{"compound": "MgCa2S3", "space_group": "Immm", "method": "r2SCAN meta-GGA", "hole eff. mass (directional harmonic avg.) [mₑ]": 0.542}
{"compound": "monoclinic Cs4AuHCl2", "space_group": "P2/m", "method": "r2SCAN meta-GGA", "remark": "doubtful", "hole eff. mass (directional harmonic avg.) [mₑ]": 4.618}
{"compound": "triclinic PtSe2Br6", "space_group": "P-1", "method": "HSE06+D3(BJ)", "remark": "doubtful", "hole eff. mass (directional harmonic avg.) [mₑ]": 0.787}
{"compound": "tetragonal CaCu2SiS4", "space_group": "I-42m", "method": "AK13", "hole eff. mass (directional harmonic avg.) [mₑ]": 1.157}
{"compound": "monoclinic Cd2PbO4", "space_group": "C2/m", "method": "WC", "hole eff. mass (directional harmonic avg.) [mₑ]": 1.176}
{"compound": "Ti2Pt2GeSi", "space_group": "P-4m2", "method": "r2SCAN meta-GGA", "hole eff. mass (directional harmonic avg.) [mₑ]": 0.655}
{"compound": "tetragonal Cs2Mg2AsSb", "space_group": "P4mm", "method": "N12", "hole eff. mass (directional harmonic avg.) [mₑ]": 0.507, "GH [GPa]": 11.76, "Young's modulus (Voigt–Reuss–Hill average) [GPa]": 27.54, "stiffness matrix element C11 [GPa]": 48.10, "stiffness matrix element C12 [GPa]": 5.51}
{"compound": "hexagonal SrPdO3", "space_group": "P6322", "method": "r2SCAN meta-GGA", "hole eff. mass (directional harmonic avg.) [mₑ]": 2.617}
{"compound": "Fr2Rb6Te3Se", "space_group": "Fmm2", "method": "GGA-PBEsol", "hole eff. mass (directional harmonic avg.) [mₑ]": 1.641, "GH [GPa]": 5.04, "Young's modulus (Voigt–Reuss–Hill average) [GPa]": 13.36, "highest Γ-point phonon frequency of the simulation cell [1/cm]": 94.07, "mixing energy relative to FrRb3Te2 and FrRb3Se2 in the P-4m2 structure [meV atom⁻¹]": 4.035, "Voigt-Reuss-Hill Poisson ratio ν_VRH": 0.326}
{"compound": "MgZn7S6O2", "space_group": "P3m1", "method": "r2SCAN+D4", "hole eff. mass (directional harmonic avg.) [mₑ]": 0.528}
{"compound": "tetragonal Zn2AlPN4", "space_group": "I-4", "method": "TASK", "hole eff. mass (directional harmonic avg.) [mₑ]": 1.165}
{"compound": "FrRb2Ag3P2", "space_group": "R-3m", "method": "r2SCAN meta-GGA", "remark": "doubtful", "hole eff. mass (directional harmonic avg.) [mₑ]": 0.892}
{"compound": "monoclinic Cd2ZnO3", "space_group": "Cc", "method": "r2SCAN meta-GGA", "remark": "doubtful: the gap is so narrow that the bands may be inverted", "hole eff. mass (directional harmonic avg.) [mₑ]": 0.170}
{"compound": "SrPdF6", "space_group": "Fm-3m", "method": "r2SCAN+D3(BJ)", "remark": "doubtful", "hole eff. mass (directional harmonic avg.) [mₑ]": 5.789}
{"compound": "monoclinic Sc3In3AlGaN8", "space_group": "P2/m", "method": "GGA-PBEsol", "remark": "doubtful", "hole eff. mass (directional harmonic avg.) [mₑ]": 0.543}
{"compound": "tetragonal MnMg3Se4", "space_group": "P-42m", "method": "GGA-PBEsol", "remark": "doubtful", "hole eff. mass (directional harmonic avg.) [mₑ]": 1.215}
{"compound": "Al3Ga5Si4O20", "space_group": "P1", "method": "GGA-PBEsol", "remark": "doubtful: the cell isn't fully relaxed", "hole eff. mass (directional harmonic avg.) [mₑ]": 2.850, "GH [GPa]": 73.94, "Young's modulus (Voigt–Reuss–Hill average) [GPa]": 188.3, "highest Γ-point phonon frequency of the simulation cell [1/cm]": 1059, "mixing energy relative to Al2SiO5 and Ga2SiO5 in the Pnnm structure [meV atom⁻¹]": 3.505, "Voigt-Reuss-Hill Poisson ratio ν_VRH": 0.274}
{"compound": "LiLuPdSn", "space_group": "F-43m", "method": "DFT-LDA", "hole eff. mass (directional harmonic avg.) [mₑ]": 0.246, "GH [GPa]": 58.40, "Young's modulus (Voigt–Reuss–Hill average) [GPa]": 148.2, "stiffness matrix element C11 [GPa]": 153.1, "stiffness matrix element C12 [GPa]": 83.35}
{"compound": "tetragonal BaCa3Se4", "space_group": "P4/mmm", "method": "AM05", "hole eff. mass (directional harmonic avg.) [mₑ]": 0.388, "GH [GPa]": 28.87, "Young's modulus (Voigt–Reuss–Hill average) [GPa]": 71.62, "stiffness matrix element C11 [GPa]": 81.30, "stiffness matrix element C12 [GPa]": 40.23}
{"compound": "monoclinic MgSiPAs", "space_group": "Cc", "method": "r2SCAN meta-GGA", "hole eff. mass (directional harmonic avg.) [mₑ]": 0.318}
{"compound": "tetragonal AgGeSeF", "space_group": "P4/nmm", "method": "DFT-LDA", "hole eff. mass (directional harmonic avg.) [mₑ]": 0.396}
{"compound": "cubic Ba2ScAuO6", "space_group": "Fm-3m", "method": "GGA-PBEsol", "hole eff. mass (directional harmonic avg.) [mₑ]": 2.726, "GH [GPa]": 87.56, "Young's modulus (Voigt–Reuss–Hill average) [GPa]": 220.3, "stiffness matrix element C11 [GPa]": 278.8, "stiffness matrix element C12 [GPa]": 88.02}
{"compound": "orthorhombic Mg4MnSe2Te3", "space_group": "Imm2", "method": "HISS", "remark": "not the ground state; doubtful", "hole eff. mass (directional harmonic avg.) [mₑ]": 0.546}
{"compound": "Cs2ScInTe4", "space_group": "C2", "method": "mBEEF", "remark": "doubtful", "hole eff. mass (directional harmonic avg.) [mₑ]": 1.408}
{"compound": "cubic Ba2AlAsO6", "space_group": "Fm-3m", "method": "M11-L", "remark": "doubtful", "hole eff. mass (directional harmonic avg.) [mₑ]": 1.126}
{"compound": "AgAlSeS", "space_group": "I212121", "method": "r2SCAN meta-GGA", "hole eff. mass (directional harmonic avg.) [mₑ]": 1.043, "mixing energy relative to AgAlSe2 and AgAlS2 in the I-42d structure [meV atom⁻¹]": 4.661}
{"compound": "monoclinic YScIn2N4", "space_group": "P2/m", "method": "GGA-PBEsol", "remark": "doubtful", "hole eff. mass (directional harmonic avg.) [mₑ]": 0.412}
{"compound": "Cu2TeBr6", "space_group": "R-3", "method": "rVV10", "remark": "doubtful", "hole eff. mass (directional harmonic avg.) [mₑ]": 1.988}
{"compound": "tetragonal CaSc2Se4", "space_group": "I422", "method": "GGA-PBEsol", "hole eff. mass (directional harmonic avg.) [mₑ]": 0.875}
{"compound": "monoclinic Sb4S5", "space_group": "P21", "method": "vdW-DF-C09", "hole eff. mass (directional harmonic avg.) [mₑ]": 1.591}
{"compound": "tetragonal NaBaAgSnS4", "space_group": "I-4", "method": "mTASK", "hole eff. mass (directional harmonic avg.) [mₑ]": 1.344}
{"compound": "trigonal Na3H2F", "space_group": "P-3m1", "method": "r2SCAN meta-GGA", "remark": "doubtful", "hole eff. mass (directional harmonic avg.) [mₑ]": 2.351}